{"compound": "ordered In₀.₈Al₀.₂P₀.₂As₀.₈", "space_group": "Imm2, No. 44", "method": "PET-OMAD-S (machine-learned potential)", "isotropic shear modulus μ (Hill approximation) [GPa]": 26.98, "E_Hill [GPa]": 70.04, "Poisson's ratio (Hill)": 0.298, "calculated Vickers hardness (empirical relation) [GPa]": 4.074, "longitudinal sound velocity vl (polycrystalline) [km/s]": 4.276, "transverse acoustic velocity vT in polycrystalline form [km/s]": 2.294}
{"compound": "Ti₆W₅Rh", "space_group": "Immm, No. 71", "method": "SevenNet-l3i5 (machine-learned potential)", "isotropic shear modulus μ (Hill approximation) [GPa]": 48.43, "E_Hill [GPa]": 133.9, "Poisson's ratio (Hill)": 0.383, "longitudinal sound velocity vl (polycrystalline) [km/s]": 4.715, "transverse acoustic velocity vT in polycrystalline form [km/s]": 2.055, "elastic Debye temperature θD [K]": 275.4}
{"compound": "Zn₆Se₄TeS", "space_group": "C222, No. 21", "method": "Stillinger-Weber (force field)", "isotropic shear modulus μ (Hill approximation) [GPa]": 31.08, "E_Hill [GPa]": 81.38, "Poisson's ratio (Hill)": 0.309, "longitudinal sound velocity vl (polycrystalline) [km/s]": 4.670, "transverse acoustic velocity vT in polycrystalline form [km/s]": 2.455, "elastic Debye temperature θD [K]": 286.2}
{"compound": "Fe₂CoPtNi₂", "space_group": "P4mm, No. 99", "method": "PET-OMat-S (machine-learned potential)", "isotropic shear modulus μ (Hill approximation) [GPa]": 70.50, "E_Hill [GPa]": 186.3, "elastic stiffness c11 [GPa]": 307.2, "elastic stiffness c12 [GPa]": 75.78, "elastic stiffness c13 [GPa]": 144.4, "elastic stiffness c33 [GPa]": 218.8}
{"compound": "Li₃NbSeTe₃", "space_group": "R3m, No. 160", "method": "MACE-MPA-0+D3(BJ) (machine-learned potential)", "isotropic shear modulus μ (Hill approximation) [GPa]": 6.70, "E_Hill [GPa]": 17.51, "elastic stiffness c11 [GPa]": 25.73, "elastic stiffness c12 [GPa]": 9.70, "elastic stiffness c13 [GPa]": 11.67, "elastic stiffness c33 [GPa]": 18.69}
{"compound": "Ag2Zn2F7", "space_group": "C2/m", "method": "PBEsol", "isotropic shear modulus μ (Hill approximation) [GPa]": 7.88, "E_Hill [GPa]": 21.26, "Poisson's ratio (Hill)": 0.348, "longitudinal sound velocity vl (polycrystalline) [km/s]": 2.712, "transverse acoustic velocity vT in polycrystalline form [km/s]": 1.308, "elastic Debye temperature θD [K]": 174.8}
{"compound": "Fe5Co6Pb", "space_group": "Immm", "method": "MACE-MPA-0 (machine-learned potential)", "isotropic shear modulus μ (Hill approximation) [GPa]": 79.12, "E_Hill [GPa]": 208.7, "Poisson's ratio (Hill)": 0.319, "longitudinal sound velocity vl (polycrystalline) [km/s]": 5.662, "transverse acoustic velocity vT in polycrystalline form [km/s]": 2.920, "elastic Debye temperature θD [K]": 419.1}
{"compound": "ReNi₅Al", "space_group": "P4/mmm, No. 123", "method": "PET-OMat-S (machine-learned potential)", "isotropic shear modulus μ (Hill approximation) [GPa]": 65.13, "E_Hill [GPa]": 173.4, "elastic stiffness c11 [GPa]": 237.0, "elastic stiffness c12 [GPa]": 166.4, "elastic stiffness c13 [GPa]": 144.4, "elastic stiffness c33 [GPa]": 185.4}
{"compound": "Pd4Zn3Al", "space_group": "I4/mmm", "method": "MACE-MPA-0 (machine-learned potential)", "remark": "doubtful: it relaxed to a cell whose proportions differ from the given one's by over 8%", "isotropic shear modulus μ (Hill approximation) [GPa]": 25.49, "E_Hill [GPa]": 71.85, "elastic stiffness c11 [GPa]": 205.7, "elastic stiffness c12 [GPa]": 59.69, "elastic stiffness c13 [GPa]": 131.1, "elastic stiffness c33 [GPa]": 132.7}
{"compound": "Ce₂PdRh₅B₂", "space_group": "I4/mmm, No. 139", "method": "MACE-MPA-0 (machine-learned potential)", "isotropic shear modulus μ (Hill approximation) [GPa]": 53.57, "E_Hill [GPa]": 146.5, "elastic stiffness c11 [GPa]": 267.9, "elastic stiffness c12 [GPa]": 162.0, "elastic stiffness c13 [GPa]": 125.8, "elastic stiffness c33 [GPa]": 290.8}
{"compound": "Ru₉Ir", "space_group": "P-6m2, No. 187", "method": "PET-OMat-S (machine-learned potential)", "isotropic shear modulus μ (Hill approximation) [GPa]": 174.5, "E_Hill [GPa]": 438.6, "elastic stiffness c11 [GPa]": 544.3, "elastic stiffness c12 [GPa]": 177.9, "elastic stiffness c13 [GPa]": 163.4, "elastic stiffness c33 [GPa]": 609.0}
{"compound": "Hf₅C₄N", "space_group": "R-3m, No. 166", "method": "SevenNet-0 (machine-learned potential)", "isotropic shear modulus μ (Hill approximation) [GPa]": 138.4, "E_Hill [GPa]": 351.2, "elastic stiffness c11 [GPa]": 429.2, "elastic stiffness c12 [GPa]": 154.7, "elastic stiffness c13 [GPa]": 174.0, "elastic stiffness c33 [GPa]": 411.0}
{"compound": "ordered MgSn₂Se₂.₅Te₀.₅", "space_group": "P3m1, No. 156", "method": "PET-OMAD-S (machine-learned potential)", "isotropic shear modulus μ (Hill approximation) [GPa]": 26.12, "E_Hill [GPa]": 66.96, "elastic stiffness c11 [GPa]": 79.88, "elastic stiffness c12 [GPa]": 29.51, "elastic stiffness c13 [GPa]": 40.95, "elastic stiffness c33 [GPa]": 78.64}
{"compound": "La2Ir3PdSi4", "space_group": "P-4m2", "method": "SevenNet-0 (machine-learned potential)", "isotropic shear modulus μ (Hill approximation) [GPa]": 28.21, "E_Hill [GPa]": 79.50, "elastic stiffness c11 [GPa]": 179.0, "elastic stiffness c12 [GPa]": 111.7, "elastic stiffness c13 [GPa]": 134.9, "elastic stiffness c33 [GPa]": 209.7}
{"compound": "Ti₂MoNi", "space_group": "P4/mmm, No. 123", "system": "cell parameters taken from Ti₂MoPd", "method": "EAM (force field)", "isotropic shear modulus μ (Hill approximation) [GPa]": 48.73, "E_Hill [GPa]": 127.1, "elastic stiffness c11 [GPa]": 166.6, "elastic stiffness c12 [GPa]": 85.67, "elastic stiffness c13 [GPa]": 89.42, "elastic stiffness c33 [GPa]": 122.4}
{"compound": "Hf4Pt3Au", "space_group": "Pm", "method": "SevenNet-0 (machine-learned potential)", "isotropic shear modulus μ (Hill approximation) [GPa]": 21.85, "E_Hill [GPa]": 62.48, "Poisson's ratio (Hill)": 0.430, "longitudinal sound velocity vl (polycrystalline) [km/s]": 3.313, "transverse acoustic velocity vT in polycrystalline form [km/s]": 1.163, "elastic Debye temperature θD [K]": 146.9}